DFT results

Crystal & Space group & Functional & Result & measured \\
\hline
LiSiBO$_{4}$ & I$\bar{4}$ & r2SCAN0 & calculated minimum direct energy gap 10.43 eV; ρ$_{calc}$ 2.82 g cm⁻³; energy relative to the most stable decomposition products -5 meV per atom & - \\
FeIr$_{4}$ & I4/m & DFT (r2SCAN) & shear elastic modulus 177 GPa; Young's modulus of elasticity 449 GPa & - \\
SrBe3O4 & P-62c & diffusion Monte Carlo on cohesion (with LDA's fixed nodes, against r2SCAN) & ΔE$_{coh}$ (DMC − DFT) -0.11 eV per atom & - \\
BaO$_{3}$ & Aea2 & DFT (r2SCAN) & ρ$_{calc}$ 4.59 g cm⁻³; energy relative to the most stable decomposition products 103 meV per atom; cohesion energy 4.11 eV per atom & - \\
Zn$_{2}$InPN$_{4}$ & Pmn2$_{1}$ & r2SCAN+rVV10 & ρ$_{calc}$ 6.05 g cm⁻³; energy relative to the most stable decomposition products -25 meV per atom; cohesion energy 4.11 eV per atom & - \\
rock salt CaO & - & hybrid DFT (HSE06) & calculated band gap 5.31 eV & band gap = 7.0 eV \\
Na$_{3}$BeH$_{5}$ & I4/mcm & DFT (r2SCAN) & E$_{f}$ -0.30 eV per atom & - \\
CaCu5-type YNi$_{5}$ & - & DFT (r2SCAN) & maximum magnetic moment on an individual atom 0.51 μB; magnetization 0.28 T; absolute value of the spin polarization at E$_{F}$ 52 %; energy change from FM to the most stable non-FM ordering 25 meV per magnetic atom & - \\
Cd$_{2}$TiO$_{4}$ & P4$_{3}$22 & DFT (r2SCAN) & bulk modulus B 147 GPa & - \\
Ag2BeGeS4 & I-4 & hybrid DFT (HSE06) & calculated minimum direct energy gap 2.66 eV; calculated energy gap including spin-orbit interaction 2.65 eV & - \\
SrIn2O4 & Fd-3m & r2SCAN+rVV10 & net magnetic moment μ 0.00 μB per atom & - \\
CoIr$_{5}$ & Cmmm & DFT (r2SCAN) & net magnetic moment μ 0.00 μB per atom & - \\
Mn$_{3}$Co$_{8}$Si$_{5}$ & Pm$\bar{3}$m & r2SCAN, Reuss's bound at 300 K & bulk modulus (Reuss bound) at 300 K calculated with r²SCAN 226.1 GPa & - \\
CaAg$_{2}$SnS$_{4}$ & I$\bar{4}$2m & r2SCAN+rVV10 & E$_{f}$ -0.80 eV per atom & - \\
Pd$_{4}$InSi (114) & Pnma & DFT (PBEsol) & γ$_{surf}$ 1.41 J/m2 & - \\
HgBeTe2 & I-42d & the relaxation of a second structure type (r2SCAN+rVV10) & DFT band gap change on transformation to the α-NaFeO$_{2}$-type structure -1.45 eV; relative volume change on going to the α-NaFeO$_{2}$-type phase -15.8 % & - \\
Li$_{3}$AgCl$_{4}$ & Pmn2$_{1}$ & DFT (r2SCAN) & net magnetic moment μ 0.00 μB per atom & - \\
In$_{2}$Te$_{2}$S & R3m & r2SCAN+rVV10 & bulk modulus B 28 GPa & - \\
CsCu$_{2}$I$_{3}$ & Cmcm & r2SCAN+rVV10 & E$_{f}$ -0.73 eV per atom & - \\
FeNi$_{8}$ & P$\bar{3}$1m & DFT (r2SCAN) & ρ$_{calc}$ 9.11 g cm⁻³; energy relative to the most stable decomposition products 17 meV per atom; cohesion energy 4.70 eV per atom; total density of states (TDOS) at E$_{F}$ 0.92 per eV per atom & - \\
chalcopyrite CuAlSe$_{2}$ (101) & - & DFT (r2SCAN) & γ$_{surf}$ 0.48 J/m2 & - \\
CuPS & Pbcn & DFT (r2SCAN) & cell volume per atom 17.3 Å3/atom & - \\
Rb6AlSb3 & P21/m & DFT (r2SCAN) & ρ$_{calc}$ 3.67 g cm⁻³; energy relative to the most stable decomposition products -28 meV per atom; cohesion energy 2.14 eV per atom & - \\
Ca$_{2}$BiMnO$_{6}$ & Cmc2$_{1}$ & hybrid DFT (HSE06) & calculated minimum direct energy gap 3.30 eV; ρ$_{calc}$ 4.97 g cm⁻³; energy relative to the most stable decomposition products 33 meV per atom & - \\